When PbCuAu2Te4 (I-42m) is calculated with HSE (remark: without LO-TO splitting), the highest phonon wavenumber at q = 0 (without LO–TO splitting) is 166 cm^-1.

When GaInLi2Se4 (I-42m) is calculated with DFT-LDA (remark: without LO-TO splitting), the highest phonon wavenumber at q = 0 (without LO–TO splitting) is 414 cm^-1.

When C20H10N2 (P-1) (P = 3 GPa) is calculated with r2SCAN+D3(BJ) (remark: without LO-TO splitting), the highest phonon wavenumber at q = 0 (without LO–TO splitting) is 3256 cm^-1.

When Sn4Co2Pd (C2/m) is calculated with HSE (remark: without LO-TO splitting), the highest phonon wavenumber at q = 0 (without LO–TO splitting) is 245 cm^-1.

We ran MACE-MPA-0 (machine-learned potential) on SnBi2PbO6 (R3) (remark: without LO-TO splitting) and found that its highest phonon wavenumber at q = 0 (without LO–TO splitting) is 560 cm^-1.

We ran PET-OMat-S (machine-learned potential) on Co3Ag2 (I4/mmm) (remark: without LO-TO splitting) and found that its highest phonon wavenumber at q = 0 (without LO–TO splitting) is 216 cm^-1.

When Mn2PdCo3 (Amm2) is calculated with PET-OMat-S (machine-learned potential) (remark: without LO-TO splitting), the highest phonon wavenumber at q = 0 (without LO–TO splitting) is 277 cm^-1.

We ran MACE-MPA-0 (machine-learned potential) on MoW4Nb2Ta (R-3m) (remark: without LO-TO splitting) and found that its highest phonon wavenumber at q = 0 (without LO–TO splitting) is 228 cm^-1.

We ran PET-OMAD-S (machine-learned potential) on Cd2AsCl (R3m) (remark: without LO-TO splitting) and found that its highest phonon wavenumber at q = 0 (without LO–TO splitting) is 222 cm^-1.

When Al5Ni2Co2Pt (R3m) is calculated with PET-OMat-S (machine-learned potential) (remark: without LO-TO splitting), the highest phonon wavenumber at q = 0 (without LO–TO splitting) is 338 cm^-1.

We ran GGA-PBEsol on Sc2S2Te (Immm) (remark: without LO-TO splitting) and found that its highest phonon wavenumber at q = 0 (without LO–TO splitting) is 331 cm^-1.

When Cu7Ir3 (Cm) is calculated with SevenNet-l3i5 (machine-learned potential) (remark: without LO-TO splitting), the highest phonon wavenumber at q = 0 (without LO–TO splitting) is 233 cm^-1.